DFT results

At the r2SCAN+rVV10 level, bis(cyclopentadienyl)dihydridomolybdenum adsorbed on a-TiO₂ with a surface OH coverage of 4.1 per nm² (1.46 nm² of surface per supercell) (remark: one patch of a glass that a learned potential made) shows a change in the cell's dipole moment on adsorption (positive if its positive end points outward) of 0.53 e Å, a zero-point correction to the adsorption energy of 0.04 eV and a harmonic entropy of adsorption (250 °C, 1 bar) of -178 J/(mol K).